DFT results

formula, space group, case, functional, remark, result
ordered WS1.75Se0.25, No. 6, +0.5% [010] uniaxial strain, GFN1-xTB (tight binding), -, hole effective mass (harmonic mean over directions) 0.668 m₀; elastic strain energy 0.257 meV atom⁻¹; tension-positive uniaxial stress 0.946 GPa
tin(IV) fluoride, No. 139, "(001) biaxial strain, ε = +1.6%", SCAN, -, hole effective mass (harmonic mean over directions) 3.236 m₀
GaAl2Sb3, Imm2, -1% uniaxial strain along [010], AM05, -, hole effective mass (harmonic mean over directions) 0.116 m₀
In2GaAlO6, P-6m2, -, RPBE, -, hole effective mass (harmonic mean over directions) 1.835 m₀
fluorite-type barium chloride, -, "+1.5% strain along [001], no Poisson relaxation", r²SCAN, -, hole effective mass (harmonic mean over directions) 1.275 m₀
AlCu2InO4, No. 164, -, r²SCAN, doubtful, hole effective mass (harmonic mean over directions) 3.313 m₀
O4Pb3Zn, No. 8, -, LDA, -, hole effective mass (harmonic mean over directions) 0.469 m₀
Al3Ga3In2N8, No. 6, "(001) biaxial strain, ε = -2%", mBJ, -, hole effective mass (harmonic mean over directions) 0.844 m₀
ScGaAlN3, I4mm, -1% biaxial strain in the (001) plane, MS2, -, "hole effective mass (harmonic mean over directions) 0.350 m₀; elastic strain energy 2.901 meV atom⁻¹; average in-plane normal stress (+ tensile, − compressive) -4.380 GPa"
Hf2Mg3O7, No. 36, -, PBEsol, doubtful, hole effective mass (harmonic mean over directions) 1.013 m₀
O6Si2Sn, No. 21, with the lattice vectors of GeSi2O6, PBEsol, doubtful, hole effective mass (harmonic mean over directions) 2.060 m₀
CsLiN2Sn, No. 115, -, r²SCAN+rVV10, doubtful, hole effective mass (harmonic mean over directions) 1.579 m₀
ferruccite (NaBF4), Cmcm, -, PBE, doubtful, hole effective mass (harmonic mean over directions) 6.950 m₀
ScAl5N6, C2/m, -, LDA (VWN), -, hole effective mass (harmonic mean over directions) 0.562 m₀
In2O5Pb2, No. 46, -, PBEsol, -, hole effective mass (harmonic mean over directions) 1.169 m₀
BaPbF2I2, R-3m, -, PBE, -, hole effective mass (harmonic mean over directions) 2.583 m₀
ZrGeSi2O8, P2/m, -, PBE, -, hole effective mass (harmonic mean over directions) 1.623 m₀
Sn3GeO8, P2, -, PBE, doubtful, hole effective mass (harmonic mean over directions) 0.669 m₀
GaIn3S2Se2, No. 156, "(0001) biaxial strain, ε = -3%", PBE+D3(BJ), -, "hole effective mass (harmonic mean over directions) 0.329 m₀; elastic strain energy 14.71 meV atom⁻¹; average in-plane normal stress (+ tensile, − compressive) -3.046 GPa"
AlCs2GaS4, No. 5, "(001) biaxial strain, ε = +2.4%", MS2, doubtful, hole effective mass (harmonic mean over directions) 2.564 m₀
Mg2GeO4, Fd-3m, -, GLLB-SC, "doubtful: the pseudopotential, basis or grid may have caused an error", hole effective mass (harmonic mean over directions) 2.334 m₀
GaO2Rb, No. 227, "(001) biaxial strain, ε_∥ = +2%, ε_⊥ = 0", LDA, doubtful, hole effective mass (harmonic mean over directions) 2.002 m₀
Cd3S2Se, No. 156, -, PBEsol, -, hole effective mass (harmonic mean over directions) 0.273 m₀
BInN2, No. 156, -, PW91, -, hole effective mass (harmonic mean over directions) 0.361 m₀
HfO6Sr2Ti, No. 25, "(001) biaxial strain, ε = -3%", PBEsol, doubtful, hole effective mass (harmonic mean over directions) 1.379 m₀
BaO2Sn, No. 160, -, r²SCAN, -, hole effective mass (harmonic mean over directions) 1.101 m₀
CdMgO8W2, No. 3, -, PBE, doubtful, hole effective mass (harmonic mean over directions) 2.393 m₀
CdZnTe2, P-4m2, -1.2% biaxial strain in the (110) plane, PBE, -, "hole effective mass (harmonic mean over directions) 0.174 m₀; elastic strain energy 1.343 meV atom⁻¹; average in-plane normal stress (+ tensile, − compressive) -0.539 GPa"
AlB2GaN4, No. 8, "(100) biaxial strain, ε_∥ = -3%, ε_⊥ = 0", LDA, -, hole effective mass (harmonic mean over directions) 0.758 m₀
lead metastannate, No. 155, -, PBE, -, hole effective mass (harmonic mean over directions) 1.044 m₀
MgS3Se2Zn4, No. 160, +2.4% [1-100] uniaxial strain, AM05, -, hole effective mass (harmonic mean over directions) 0.398 m₀; elastic strain energy 2.773 meV atom⁻¹; tension-positive uniaxial stress 1.774 GPa
AlGaN6Sc4, No. 12, "(001) biaxial strain, ε = +2.4%", LDA (VWN), -, hole effective mass (harmonic mean over directions) 0.439 m₀